Computed values

Formula & Symmetry & Theory & Result & experiment \\
\hline
γ-Sr$_{2}$GeSe$_{4}$ & - & r²SCAN+rVV10 & volumetric mass density 4.66 g cm⁻³; formation energy ΔE$_{cp}$ relative to the most competing phases -12 meV/atom; cohesive energy (E$_{coh}$) 4.19 eV per atom & density = 4.66 g/cm³ (orthorhombic, calculated from lattice parameters) \\
monoclinic RaCuZnF$_{7}$ & P2$_{1}$/c & r²SCAN+U & volumetric mass density 6.07 g cm⁻³; formation energy ΔE$_{cp}$ relative to the most competing phases -48 meV/atom & - \\
hexagonal HfMoN$_{2}$ & P6$_{3}$/mmc & HSE06 & volumetric mass density 11.52 g cm⁻³; formation energy ΔE$_{cp}$ relative to the most competing phases 432 meV/atom & - \\
rhombohedral Li$_{3}$Pd$_{4}$ & R$\bar{3}$ & r²SCAN+rVV10 & volumetric mass density 8.03 g cm⁻³; formation energy ΔE$_{cp}$ relative to the most competing phases 45 meV/atom; cohesive energy (E$_{coh}$) 3.55 eV per atom; electronic DOS g(E$_{F}$) 0.40 per eV per atom & - \\
orthorhombic Y$_{2}$Sn$_{3}$Sb & Amm2 & r²SCAN+rVV10 & volumetric mass density 6.98 g cm⁻³; formation energy ΔE$_{cp}$ relative to the most competing phases 63 meV/atom; cohesive energy (E$_{coh}$) 4.40 eV per atom; electronic DOS g(E$_{F}$) 0.36 per eV per atom & - \\
PrAsO4 & I41/amd & r²SCAN & volumetric mass density 5.30 g cm⁻³; formation energy ΔE$_{cp}$ relative to the most competing phases 6 meV/atom & - \\
tetragonal CdP$_{2}$ & - & r²SCAN & volumetric mass density 4.13 g cm⁻³; formation energy ΔE$_{cp}$ relative to the most competing phases -46 meV/atom; cohesive energy (E$_{coh}$) 2.82 eV per atom & CdP2 (α, Pna21): density = 4.19 g/cm³ (single crystal, directly measured density) \\
orthorhombic CuMnHfS$_{4}$ & Imma & r²SCAN & volumetric mass density 5.29 g cm⁻³; formation energy ΔE$_{cp}$ relative to the most competing phases 2 meV/atom; cohesive energy (E$_{coh}$) 4.79 eV per atom; electronic DOS g(E$_{F}$) 0.08 per eV per atom & - \\
orthorhombic Sb$_{2}$TeSe$_{5}$ & Cmcm & r²SCAN+D4 & volumetric mass density 4.94 g cm⁻³; formation energy ΔE$_{cp}$ relative to the most competing phases 120 meV/atom; electronic DOS g(E$_{F}$) 0.12 per eV per atom & - \\
GdSn & Cmcm & r²SCAN & volumetric mass density 8.11 g cm⁻³; formation energy ΔE$_{cp}$ relative to the most competing phases -20 meV/atom; cohesive energy (E$_{coh}$) 4.46 eV per atom; electronic DOS g(E$_{F}$) 0.28 per eV per atom & - \\
triclinic Sr$_{5}$Ti$_{5}$O$_{13}$ & P$\bar{1}$ & r²SCAN & volumetric mass density 4.89 g cm⁻³; formation energy ΔE$_{cp}$ relative to the most competing phases 57 meV/atom; cohesive energy (E$_{coh}$) 6.24 eV per atom; electronic DOS g(E$_{F}$) 0.20 per eV per atom & - \\
KAgCd & Imma & r²SCAN & volumetric mass density 5.37 g cm⁻³; formation energy ΔE$_{cp}$ relative to the most competing phases 33 meV/atom; cohesive energy (E$_{coh}$) 1.63 eV per atom; electronic DOS g(E$_{F}$) 0.26 per eV per atom & - \\
tetragonal Zn$_{2}$SnSiP$_{4}$ & I$\bar{4}$ & r²SCAN & volumetric mass density 4.03 g cm⁻³; formation energy ΔE$_{cp}$ relative to the most competing phases 9 meV/atom; cohesive energy (E$_{coh}$) 3.38 eV per atom & - \\
Ga2BiSb & I-42d & PBEsol & volumetric mass density 6.49 g cm⁻³; formation energy ΔE$_{cp}$ relative to the most competing phases 30 meV/atom; electronic DOS g(E$_{F}$) 0.03 per eV per atom & - \\
orthorhombic CaRhBi$_{2}$ & Cmcm & r²SCAN & volumetric mass density 8.52 g cm⁻³; formation energy ΔE$_{cp}$ relative to the most competing phases 139 meV/atom; cohesive energy (E$_{coh}$) 3.46 eV per atom; electronic DOS g(E$_{F}$) 0.40 per eV per atom & - \\
rhombohedral Li$_{5}$Tl$_{2}$ & R$\bar{3}$m & r²SCAN & volumetric mass density 5.67 g cm⁻³; formation energy ΔE$_{cp}$ relative to the most competing phases -3 meV/atom; cohesive energy (E$_{coh}$) 1.99 eV per atom; electronic DOS g(E$_{F}$) 0.33 per eV per atom & - \\
orthorhombic Hg$_{2}$BeTe$_{3}$ & Cmc2$_{1}$ & r²SCAN+rVV10 & volumetric mass density 7.34 g cm⁻³; formation energy ΔE$_{cp}$ relative to the most competing phases 13 meV/atom; cohesive energy (E$_{coh}$) 2.38 eV per atom & - \\
olivine LiMnAsO$_{4}$ & - & r²SCAN+U & volumetric mass density 4.10 g cm⁻³; formation energy ΔE$_{cp}$ relative to the most competing phases -5 meV/atom & - \\
orthorhombic Sc$_{2}$Cd$_{3}$In$_{3}$ & Pmmm & r²SCAN & volumetric mass density 7.36 g cm⁻³; formation energy ΔE$_{cp}$ relative to the most competing phases -3 meV/atom; cohesive energy (E$_{coh}$) 2.67 eV per atom; electronic DOS g(E$_{F}$) 0.45 per eV per atom & - \\
monoclinic Bi$_{4}$CdSe$_{7}$ & C2/m & r²SCAN+rVV10 & volumetric mass density 7.41 g cm⁻³; formation energy ΔE$_{cp}$ relative to the most competing phases 10 meV/atom; cohesive energy (E$_{coh}$) 3.01 eV per atom & - \\
orthorhombic PdBe$_{2}$ & Fddd & r²SCAN & volumetric mass density 6.69 g cm⁻³; formation energy ΔE$_{cp}$ relative to the most competing phases 33 meV/atom; cohesive energy (E$_{coh}$) 4.31 eV per atom; electronic DOS g(E$_{F}$) 0.21 per eV per atom & - \\
HfZr2N4 & Cmcm & r²SCAN & volumetric mass density 8.14 g cm⁻³; formation energy ΔE$_{cp}$ relative to the most competing phases 61 meV/atom; cohesive energy (E$_{coh}$) 7.04 eV per atom & - \\
o-DyMnO$_{3}$ & - & r²SCAN+U & volumetric mass density 7.79 g cm⁻³; formation energy ΔE$_{cp}$ relative to the most competing phases -31 meV/atom & - \\
monoclinic Ca$_{2}$ZnSi & P2$_{1}$/m & r²SCAN & volumetric mass density 2.93 g cm⁻³; formation energy ΔE$_{cp}$ relative to the most competing phases 26 meV/atom; cohesive energy (E$_{coh}$) 3.04 eV per atom; electronic DOS g(E$_{F}$) 0.12 per eV per atom & - \\